DFT results

Calculations on NaCoF6 (space group R-3) (same cell size and shape as NaIrF6) with LDA+U yield a DOS near EF (about ±0.2 eV) of 1.339 states/eV per atom, a spin polarization near the Fermi level of 1.28 % and a largest atomic spin magnetic moment of 2.667 μB.

Calculations on CuAl2Se3I (space group Cm) with DFT (PBEsol) yield an elastic Debye temperature θD of 247.1 K.